{"formula": "cubic perovskite LiEuH3", "case": "sodium-on-lithium substitution (Na(Li)), sublattice concentration 1/7", "xc": "HSE03", "near-Fermi-level density of states (DOS, window half-width ≈ 0.4 eV) [states/eV per atom]": 0.004, "total spin moment ms of the cell [μ_B]": 49, "largest local magnetic moment (spin contribution) [μ_B]": 6.882}
{"formula": "rhombohedral Y8As4PSe3", "sg": "R-3m", "xc": "MVS", "near-Fermi-level density of states (DOS, window half-width ≈ 0.4 eV) [states/eV per atom]": 0.275}